- tetragonal ordered Sn₀.₁Si₀.₄Ge₀.₅ in I4̄, #82, [001] axis strained uniaxially by -0.8%: r2SCAN meta-GGA average transverse strain 0.216 %
- rhombohedral Li₅NCl₂ in R3̄m, #166, [11̄00] axis strained uniaxially by -1.5%: r2SCAN meta-GGA average transverse strain 0.301 %
- trigonal In₄Al₂P₃Sb₃ in P3m1, #156, [0001] axis strained uniaxially by +1.5%: DFT (PBEsol) average transverse strain -0.335 %
- D022 TiAl₃ in I4/mmm, #139, [110] axis strained uniaxially by -1.6%: DFT (PBE) average transverse strain 0.177 %
- anatase-type ZrO2 in I41/amd, -2.25% uniaxial strain along [001]: DFT (PBEsol) average transverse strain 0.725 %
- hexagonal Ti₁₂In₂TlSn in P6̄m2, #187, [0001] axis strained uniaxially by +1.5%: DFT (PBEsol) average transverse strain -0.371 %
- GdCuSn in P63mc, +1% uniaxial strain along [1-100]: DFT (PBE) average transverse strain -0.277 %
- Hg3STe2 in P3m1, -0.75% uniaxial strain along [0001]: DFT (PBEsol) average transverse strain 0.239 %
- rhombohedral CoNiO₂ in R3̄m, #166, [0001] axis strained uniaxially by +1.5%: DFT (PBEsol) average transverse strain -0.680 %
- tetragonal V₅B₂Si in I4/mcm, #140, [001] axis strained uniaxially by -1%: r2SCAN meta-GGA average transverse strain 0.202 %
- tetragonal Ba₂TiSnO₆ in P4/mmm, #123, [001] axis strained uniaxially by +2%: DFT (PBE) average transverse strain -0.490 %
- 2H-SnS₂ in P3̄m1, #164, [11̄00] axis strained uniaxially by -1%: PBE+D3(BJ) average transverse strain 0.283 %
- AlB2-type ScB₂, [11̄00] axis strained uniaxially by -0.5%: DFT (PBEsol) average transverse strain 0.063 %
- trigonal NbMoN₂ in P3̄m1, #164, [0001] axis strained uniaxially by +3%: DFT (PBE) average transverse strain -0.662 %
- rhombohedral PbMg₂I₆ in R3m, #160, [0001] axis strained uniaxially by -2.4%: PBE+D3(BJ) average transverse strain 0.404 %
- hexagonal LiAg₂ in P6̄2m, #189, [11̄00] axis strained uniaxially by -1.2%: DFT (PBE) average transverse strain 0.363 %
- calcite-type CoCO₃, [0001] axis strained uniaxially by +3%: DFT (PBE) average transverse strain -0.616 %
- CuGaTi2O6 in R3, +0.8% uniaxial strain along [1-100]: DFT (PBE) average transverse strain -0.269 %
- tetragonal KFe₂As₂ in I4/mmm, #139, [110] axis strained uniaxially by -3%: DFT (PBE) average transverse strain 1.007 %
- rhombohedral Zr₃Ti₄N₇ in R3m, #160, [0001] axis strained uniaxially by +1.5%: DFT (PBE) average transverse strain -0.422 %
- trigonal Ni₅Cu₃In₄ in P3m1, #156, [0001] axis strained uniaxially by +1%: DFT (PBEsol) average transverse strain -0.252 %
- rhombohedral BaTiO₃, [0001] axis strained uniaxially by +3%: DFT (PBEsol) average transverse strain -0.306 %
- CaNi2P2 in I4/mmm, +2.4% uniaxial strain along [001]: DFT (PBEsol) average transverse strain -0.632 %
- rhombohedral ScAlIn₂O₆ in R3, #146, [0001] axis strained uniaxially by -3%: DFT (PBEsol) average transverse strain 0.707 %